At the DFT (LDA) level, B4N3P (Pm) shows a directionally averaged hole effective mass (harmonic mean) of 0.312 mₑ.
According to DFT-PBEsol, KLiCdS₂ (P3m1, trigonal) has a directionally averaged hole effective mass (harmonic mean) of 0.639 mₑ, an isotropic shear modulus μ (Hill approximation) of 20.76 GPa, an E_VRH of 52.34 GPa, an elastic modulus C11 of 67.79 GPa and an elastic modulus C12 of 25.77 GPa.
At the DFT (r2SCAN) level, ordered Cs₂Te₀.₅Se₀.₅ (P4/mmm, tetragonal) (remark: doubtful) shows a directionally averaged hole effective mass (harmonic mean) of 2.218 mₑ.
At the DFT (r2SCAN) level, Mg₂ZrTiN₄ (P2/m, monoclinic) shows a directionally averaged hole effective mass (harmonic mean) of 0.465 mₑ.
According to r²SCAN+D3(BJ), Hf₂Se₄Br₃Cl (P1, triclinic) has a directionally averaged hole effective mass (harmonic mean) of 1.770 mₑ, a max. Γ phonon freq. (computed cell) of 319.9 cm-1 and a ΔH_mix relative to HfSe₂Cl₂ (P1̄) and HfSe₂Br₂ (P1̄) of 2.399 meV atom⁻¹.
At the DFT (LDA) level, LiBaScP₂ (I4̄m2, tetragonal) shows a directionally averaged hole effective mass (harmonic mean) of 0.551 mₑ.
According to DFT (r2SCAN), NaAuHPS₄ (P1, triclinic) has a directionally averaged hole effective mass (harmonic mean) of 1.917 mₑ and a max. Γ phonon freq. (computed cell) of 2573 cm-1.
At the r²SCAN+D3(BJ) level, Al5PAsSb3 (Imm2) shows a directionally averaged hole effective mass (harmonic mean) of 0.253 mₑ.